Calculated properties

When an O atom (bonded to 2 Hf at 1.90 to 1.97 Å with an angle of 132°; 2.3 Å from the defect's centre; 2.3 Å into the amorphous HfO2 from the electrode's outer plane) at a Ti vacancy (in the electrode's outer plane) in a stack of TiN(001)–amorphous HfO2–TiN(001) junction is calculated with LAK ΔSCF on r2SCAN geometries (remark: atoms' shifts narrowly missed their lab check; one small model of the interface; the stack has a lower, rebuilt form), the core-level O 1s binding-energy shift (relative to the same atom without the defect) is -0.64 eV.
We ran PBEsol ΔSCF on r2SCAN geometries on an added O atom (bonded to 5 Ti at 2.12 to 2.29 Å; in the electrode's outer plane) at O on N's site (in the electrode's outer plane) in a stack of sandwich of non-crystalline SiO2 between TiN(001) slabs (oxygen content raised by 1.7 atoms per nm²) (remark: atoms' shifts narrowly missed their lab check; one small model of the interface; the shift's zero is unsure by a few tenths of an eV) and found that its core-level O 1s binding-energy shift (relative to the mean line 3 to 5.5 Å from the metal in the amorphous SiO2 without the defect) is -1.85 eV, its initial-state part of the O 1s shift (relative to the mean line 3 to 5.5 Å from the metal in the amorphous SiO2 without the defect) is 0.40 eV and its final-state (screening) part of the O 1s shift (relative to the mean line 3 to 5.5 Å from the metal in the amorphous SiO2 without the defect) is -2.25 eV.
When an O atom (bonded to 3 Ga at 1.88 to 1.91 Å; 2.7 Å from the defect's centre; 1.0 Å into the β-Ga2O3 from the interface) at interstitial H (charge -1; 1.1 Å into the amorphous Al2O3 from the interface) in a stack of amorphous Al2O3 on β-Ga2O3(-201) is calculated with r2SCAN ΔSCF on HSE06 geometries (remark: atoms' shifts narrowly missed their lab check; one small model of the interface; the glass has partly ordered), the core-level O 1s binding-energy shift (relative to the mean line inside the β-Ga2O3 without the defect) is -0.89 eV.
We ran PBEsol ΔSCF on HSE06 geometries on an O atom (bonded to 1 Si at 1.60 Å and 1 Ga at 1.80 Å with an angle of 119°; 5.8 Å from the defect's centre; 1.1 Å into the amorphous SiO2 from the interface at the Ga face (0001) of GaN) at an O vacancy with added H (charge +1; 0.9 Å into the amorphous SiO2 from the interface at the Ga face (0001) of GaN) in a stack of SiO2 on the polar planes of GaN (remark: atoms' shifts narrowly missed their lab check; one small model of the interface) and found that its core-level O 1s binding-energy shift (relative to the same atom without the defect) is 0.26 eV, its initial-state part of the O 1s shift (relative to the same atom without the defect) is 0.28 eV and its final-state (screening) part of the O 1s shift (relative to the same atom without the defect) is -0.02 eV.
When an O atom (bonded to 1 Si at 1.60 Å and 1 Zr at 2.00 Å with an angle of 102°; 2.3 Å from the defect's centre; 1.4 Å into the amorphous SiO2 from the interface) at interstitial H (charge -1; 2.5 Å into the amorphous SiO2 from the interface) in a stack of amorphous ZrO2 on amorphous SiO2 is calculated with HSE06 ΔSCF (remark: atoms' shifts narrowly missed their lab check; one small model of the interface; includes this model's interface dipole), the core-level O 1s binding-energy shift (relative to the mean line inside the amorphous ZrO2 without the defect) is -0.15 eV.
When an O atom (neighbours Ga at 1.81 Å (which has 4 O), Ga at 1.82 Å (4 O), Zn at 2.01 Å (4 O); 3.4 Å from the defect) at an O vacancy holding one H (charge +1; as H on metal; the missing O was bonded to 1 Ga and 3 Zn; nearest metals Zn at 1.8 Å, Zn at 1.9 Å, Zn at 2.8 Å, Ga at 3.0 Å and Zn at 3.2 Å) in gallium zinc oxide (amorphous, 1 Ga per 2 Zn) is calculated with r2SCAN ΔSCF (remark: not checked against measurements; a learned potential made the glass; includes a lasting rearrangement of the glass; without the cell's charged background, about 0.2 eV higher per unit of positive charge), the core-level O 1s binding-energy shift (relative to its element's mean in the defect-free film) is 0.07 eV.
We ran r2SCAN ΔSCF on HSE06 geometries on an O atom (bonded to 1 P at 1.64 Å and 1 Si at 1.64 Å with an angle of 152°; bonded to the added P; 0.7 Å into the Si from the interface) at a Si dangling bond (backed by two Si and one O) with P in place of the Si (charge 0; 1.1 Å into the Si from the interface) in a stack of SiO2 layer on the (001) surface of silicon (remark: atoms' shifts narrowly missed their lab check; one small model of the interface) and found that its core-level O 1s binding-energy shift (relative to the same atom without the defect) is 0.19 eV.
We ran HSE06 ΔSCF on r2SCAN geometries on an O atom (neighbours Ga at 1.83 Å (which has 5 O), Ga at 1.92 Å (4 O), Zn at 1.99 Å (5 O); 2.48 Å from the defect) at interstitial H (charge -1; as H on metal; nearest metals Ga at 1.7 Å, Ga at 1.8 Å, Zn at 2.7 Å, Zn at 3.0 Å and Ga at 3.1 Å) in gallium zinc oxide (amorphous, 2 Ga per 1 Zn) (remark: not checked against measurements; a learned potential made the glass; usually not the lowest form at this charge; without the cell's charged background, about 0.2 eV higher per unit of positive charge) and found that its core-level O 1s binding-energy shift (relative to its element's mean in the defect-free film) is -0.84 eV.